When β2-Na2ThF6 is calculated with HSE, the computed E_gap is 9.07 eV.